## tetragonal MnPd5In4 in P4/mmm
DFT-r2SCAN results
450 nm reflectance: 42 %
550 nm reflectance: 46 %
633 nm reflectance: 61 %
650 nm reflectance: 64 %